Formula	Space group	Case	Functional	Remark	Result
rhombohedral BaSb2B2O7	R32	Ba-site K (K_{Ba})	r²SCAN with HSE06 band edges	further charges may be stable	zero phonon line (electron capture at charge 0) 3.07 eV; relaxation energy (electron capture at charge 0) 1.16 eV; mean phonon energy (electron capture at charge 0) 86 meV; classical barrier to nonradiative capture (electron capture at charge 0) 0.78 eV; emission peak if radiative (electron capture at charge 0) 1.91 eV; emission width at 300 K (electron capture at charge 0) 0.77 eV
molybdenite (moly disulfide)	P63/mmc	Mo-site W adjacent to a H interstitial defect (W_{Mo}–H_{i})	HSE06 hybrid DFT	-	binding energy (positive if they attract) (W_Mo(0) + H_i(+1) → W_Mo–H_i(+1)) -0.05 eV; binding energy (positive if they attract) (W_Mo(0) + H_i(0) → W_Mo–H_i(0)) -0.03 eV; binding energy (positive if they attract) (W_Mo(0) + H_i(-1) → W_Mo–H_i(-1)) -0.04 eV